DFT results

When neutral Ta on the Al site (TaAl) (next to 5 Al, 8 Fe and 1 Ta) in TaFe4Al3 (space group P4/mmm) (32-atom cell) is calculated with r²SCAN (remark: doubtful), the mean outward shift of the defect site's first shell of neighbours is 0.022 Å and the largest shift of a host atom is 0.073 Å.

We ran PBEsol on Cu2SnBi (10-10) (space group P-3m1) (7.3 Å film) and found that its work function is 4.28 eV.

When a nanosheet of Bi2Sb4SeTe8 (space group C2/m) (1 layer) is calculated with rVV10, the calculated band gap is 0.63 eV.

We ran r²SCAN on Pd14AuBi (space group P4/mmm) and found that its lattice constant a is 5.613 Å and its lattice constant c is 7.917 Å.